With harmonic transition-state theory on optB88-vdW//rev-vdW-DF2, we obtain for the reaction Ta(NH2)Cl* → Ta(NH2)* + Cl* on N-terminated ε-TaN(10-11) (remark: the same calculation in rev-vdW-DF2 missed its lab check on barriers) a log10 k_f(200 °C) in s⁻¹ of 6.0, a log10 k_f(300 °C) in s⁻¹ of 7.1, a log10 k_f(400 °C) in s⁻¹ of 7.9 and a log10 of the reverse rate coefficient in s⁻¹ per surface site at 300 °C, for unit coverages of the reacting species of 9.4. Calculations on the reaction CH3NH* → CH3* + NH* on Si/Ti-terminated C54-TiSi2(131) (axes a < b < c) with harmonic transition-state theory on rev-vdW-DF2 (remark: this method missed its lab check on barriers) yield a log10 k_f(200 °C) in s⁻¹ of 1.1, a log10 k_f(300 °C) in s⁻¹ of 3.2, a log10 k_f(400 °C) in s⁻¹ of 4.7 and a log10 of the reverse rate coefficient in s⁻¹ per surface site at 300 °C, for unit coverages of the reacting species of -5.4. Calculations on the reaction CH3N(C)CH2CH2N(C)CH3* → CH3N(C)CH2CH2N(C)CH2* + H* on Al/Co-terminated CoAl(110) with harmonic transition-state theory on RPBE//rev-vdW-DF2 yield a log10 k_f(200 °C) in s⁻¹ of -1.6, a log10 k_f(300 °C) in s⁻¹ of 1.0, a log10 k_f(400 °C) in s⁻¹ of 2.8 and a log10 of the reverse rate coefficient in s⁻¹ per surface site at 300 °C, for unit coverages of the reacting species of 4.6. Calculations on the reaction Mo(CH2CHCH2)Cp(CO)2* → Mo(CH2CHCH2)Cp(CO)* + CO* on Mo(110) with harmonic transition-state theory on RPBE//rev-vdW-DF2 (remark: it probably has a faster way to split) yield a log10 k_f(200 °C) in s⁻¹ of 8.7, a log10 k_f(300 °C) in s⁻¹ of 9.5, a log10 k_f(400 °C) in s⁻¹ of 10.0, a log10 of the reverse rate coefficient in s⁻¹ per surface site at 300 °C, for unit coverages of the reacting species of 5.8 and a log10 of the reactive sticking probability at 300 °C of 0.0.